First-principles data

Crystal	Space group	System	Theory	Remark	Result
NbMoSe2Te2	P-6m2	at 3 GPa	LDA	doubtful: the average over energy may be far from the value at the Fermi level itself, and can even change the other way	electronic density of states near the Fermi level (within about 0.2 eV) 0.809 states/eV per atom
Ni₄SiGe₃	Pm	biaxially strained by -2% in the (001) plane	TPSS	-	electronic density of states near the Fermi level (within about 0.2 eV) 0.329 states/eV per atom
HfWNbN₃	Imm2	at 16 GPa	RPBE	-	electronic density of states near the Fermi level (within about 0.2 eV) 0.372 states/eV per atom
SrCaRu₂O₆	Amm2	-	PBE	-	electronic density of states near the Fermi level (within about 0.2 eV) 0.707 states/eV per atom
Zn5Sn	R32	-	PBE	-	electronic density of states near the Fermi level (within about 0.2 eV) 0.264 states/eV per atom
InGaBi₂	R3m	-	rSCAN	-	electronic density of states near the Fermi level (within about 0.2 eV) 0.072 states/eV per atom
Pd₃CoSe₂Te₂	P3m1	biaxially strained by +2.4% in the (0001) plane	PBEsol	-	electronic density of states near the Fermi level (within about 0.2 eV) 0.768 states/eV per atom
Nb₅C₂N₃	R-3m	+1% equibiaxial strain in (10-10), other strain components zero	PBE	doubtful	electronic density of states near the Fermi level (within about 0.2 eV) 0.416 states/eV per atom
Ag₂PbSiO₄	P-3m1	at 4 GPa	LDA	-	electronic density of states near the Fermi level (within about 0.2 eV) 0.230 states/eV per atom
Cr₃MnSe₄	P2/m	+1.2% [100] uniaxial strain	PBE	-	electronic density of states near the Fermi level (within about 0.2 eV) 0.727 states/eV per atom; electron spin polarization in an energy window around EF -16.25 %; highest spin magnetic moment among all atomic sites 3.602 μB
L12 Pt₃Sn	Pm-3m	-	PBE	-	electronic density of states near the Fermi level (within about 0.2 eV) 0.298 states/eV per atom; average band velocity magnitude at EF 2.996 10⁵ m/s
hcp Ag	P63/mmc	+1% uniaxial strain along [0001], other dimensions held	SCC-DFTB (tight binding)	-	electronic density of states near the Fermi level (within about 0.2 eV) 0.354 states/eV per atom; average band velocity magnitude at EF 10.81 10⁵ m/s; E_strain 1.000 meV per atom; σ (uniaxial, tension positive) 1.450 GPa
Hf3TiN2	Amm2	+2.4% uniaxial strain along [001]	PBEsol	-	electronic density of states near the Fermi level (within about 0.2 eV) 0.444 states/eV per atom; E_strain 7.918 meV per atom; σ (uniaxial, tension positive) 7.443 GPa
CuGe₂SnO₅	P3m1	+1.5% equibiaxial strain in (0001), other strain components zero	LDA	-	electronic density of states near the Fermi level (within about 0.2 eV) 0.265 states/eV per atom; electron spin polarization in an energy window around EF -49.13 %; highest spin magnetic moment among all atomic sites 0.172 μB
LaGdV₂O₆	P4/mmm	-	PBE+U	not the ground state; doubtful	electronic density of states near the Fermi level (within about 0.2 eV) 0.660 states/eV per atom; electron spin polarization in an energy window around EF 56.15 %
Zr₂Al	I4/mcm	biaxially strained by +0.5% in the (001) plane	PBEsol	-	electronic density of states near the Fermi level (within about 0.2 eV) 1.101 states/eV per atom; E_strain 0.564 meV per atom; half-trace of the in-plane stress tensor (compression negative) 0.497 GPa
SiC	P-6m2	-	PBE	-	electronic density of states near the Fermi level (within about 0.2 eV) 0.285 states/eV per atom; average band velocity magnitude at EF 10.76 10⁵ m/s; structural energy difference relative to the Cm form 592.3 meV per atom
TaAl	Cmmm	-	r2SCAN+rVV10	-	electronic density of states near the Fermi level (within about 0.2 eV) 0.406 states/eV per atom
EuAl₂Si₂	P-3m1	in the CaAl₂Si₂ lattice	PBEsol	doubtful	electronic density of states near the Fermi level (within about 0.2 eV) 0.633 states/eV per atom; electron spin polarization in an energy window around EF 75.32 %
Ni₄GeSi₃	Amm2	-	MS2	-	electronic density of states near the Fermi level (within about 0.2 eV) 0.276 states/eV per atom
SnHgSeTe	Pmm2	+4.5% uniaxial strain along [010], other dimensions held	PBE+SOC	-	electronic density of states near the Fermi level (within about 0.2 eV) 0.175 states/eV per atom; average band velocity magnitude at EF 5.786 10⁵ m/s; E_strain 15.49 meV per atom; σ (uniaxial, tension positive) 3.307 GPa
CoIr₃Ni₂Si₃	P3m1	-	vdW-DF-C09	-	electronic density of states near the Fermi level (within about 0.2 eV) 0.930 states/eV per atom; electron spin polarization in an energy window around EF -16.33 %; highest spin magnetic moment among all atomic sites 1.803 μB
WVS₄	P-6m2	+1% [1-100] uniaxial strain	LDA	-	electronic density of states near the Fermi level (within about 0.2 eV) 0.505 states/eV per atom; highest spin magnetic moment among all atomic sites 0.000 μB
Y₂Cr₂O₃S₃	P-4m2	-	PBEsol	-	electronic density of states near the Fermi level (within about 0.2 eV) 0.357 states/eV per atom; electron spin polarization in an energy window around EF 92.26 %; highest spin magnetic moment among all atomic sites 2.619 μB